Computed values

crystal; symmetry; theory; result
triclinic Li3VO4·8H2O; P1; r²SCAN+rVV10; "hole effective mass at 4° from the c axis 12 mₑ; mh* (5° from b*) 35 mₑ"
Y2Pd3Au4; C2/m; DFT (r2SCAN); average interband ε₂ between 800 and 2500 nm 30
orthorhombic Y3RhPt2GaSn2; Amm2; DFT (r2SCAN); ρλ along the worst axis 29.5 ×10⁻¹⁶ Ω m²
monoclinic LaY2Cu4Ga2; C2/m; DFT (r2SCAN); "imaginary part of the interband dielectric function at 3 eV 6.6; imaginary part of the interband dielectric function at 5 eV 7.3"